Computed values

formula; symmetry; case; method; remark; Au–Si nearest-neighbour bond length for charge -3 [Å]; Au–Si nearest-neighbour bond length for charge -4 [Å]; Au–Si nearest-neighbour bond length for charge -5 [Å]
HfSiO₄; I4₁/amd; Au interstitial defect; r²SCAN; this charge state isn't settled; 2.35; 2.35; 2.35